Simulation summary

- ZnHgPbTe3 (#107): PET-MAD-S 1.6 (machine-learned potential) formation energy -0.22 eV atom⁻¹